DFT results

| Compound | System | Method | Remark | Segregation energy referenced to the identical defect in bulk IrAl (negative values favor segregation) [eV] |
|---|---|---|---|---|
| diffusion of the interstitial C along the coincidence interface of IrAl(110) with Ta-terminated WC-type TaN(0001) | periodic interface cell with 9:16 surface cells, 5.9° between the lattices, TaN strain -0.4% × -4.2% | DFT-PBEsol | the same calculation in r2SCAN missed its lab check; an idealized interface | -4.05 |